Calculated properties

At the r2SCAN+U level, SrNi(CO3)2 in R-3 shows a calculated min. direct gap of 4.07 eV. At the r2SCAN+U level, the (01-1) surface of Co2B2O5 (cobalt pyroborate) in P-1 (O-terminated, with Co beneath, from the bulk band edges) shows an electron affinity (EA) of 3.08 eV. At the DFT (r2SCAN) level, hole self-trapping in La3Cu3Sb4 in I-43d (remark: no self-trapped carrier was found) shows an energy gain of the trapped state over the delocalized state of 0.00 eV. At the r2SCAN with HSE06 band edges level, interstitial Cr in Dy2O3 in Ia-3 (in the growth that favours it most) (remark: further charges may be stable) shows a midgap formation energy of 1.50 eV. At the r2SCAN with HSE06 band edges level, gallium on the lanthanum site (Ga_La) in La2GaN3 in C2/c (8f (0.24, 0.21, 0.85), at equilibrium with the competing phases the host would decompose into) (remark: further charges may be stable) shows an E_f(q = -4, E_F = E_VBM) of 12.38 eV. According to hybrid DFT (HSE06), Li on Cd's site in CsErCdTe3 in Cmcm (remark: 4f levels left out) has a (-1/0) level relative to the valence band maximum of 0.05 eV and a (-1/0) level's depth below the conduction band minimum of 2.15 eV. At the DFT (r2SCAN) level, a neutral manganese vacancy defect (Va_Mn) in TaVMn in Cmcm (manganese-rich environment) shows an E_form of 2.16 eV. At the hybrid DFT (HSE06) level, the (10-11) surface of Eu3As2S8 in R-3c (S-terminated, with As beneath, from the bulk band edges) shows an electron affinity (EA) of 3.95 eV. According to r2SCAN+rVV10 with HSE06 band edges, an indium vacancy defect (Vac_In) in indium antimonide-I (remark: further charges may be stable) has a (-3/+1) level relative to the valence band maximum of 0.32 eV and a (-3/+1) level's depth below the conduction band minimum of 0.05 eV. According to r2SCAN+rVV10, the (103) surface of AgIn5Te8 in P-42m (terminated by half a layer of AgIn, with 2 Te beneath) has a directionally averaged tensile surface stress of 0.2 N/m. At the DFT (r2SCAN) level, the (11-20) surface of Zn3InAlO6 in R3m (Zn3InAlO6-terminated, with Zn3InAlO6 beneath, from the bulk band edges) shows an E_vac − E_VBM of 6.04 eV. According to r2SCAN+rVV10, the (110) surface of ZnIn2Se4 (zinc indium selenide) in I-4 (terminated by half a layer of ZnIn, with Se beneath) has a position of filled surface states above the valence band edge of 0.10 eV and a directionally averaged tensile surface stress of 0.7 N/m.